Simulation summary

Crystal & System & Functional & Remark & Largest of the three pseudocubic cell lengths [Å] \\
\hline
Hf0.5Zr0.5O2 with the monoclinic P21/c structure, Ba acceptors on 3.12% of the cation sublattice, O-site vacancies (1.56%) providing charge compensation & εxx = εyy = -3% referred to the polar phase's (001) plane, this phase's own lowest-energy orientation, one SQS realization, Zr16Hf15BaO63 & LDA & not checked against measurements & 5.356 \\